Crystal & Space group & Functional & Remark & Alloy formation enthalpy from the P$\bar{3}$m1 parent compounds HfS$_2$ and ZrS$_2$ [meV atom⁻¹] \\
\hline
Zr$_2$HfS$_6$ & P$\bar{3}$1m & LDA & doubtful: it includes the strain energy of another functional's geometry & 0.360 \\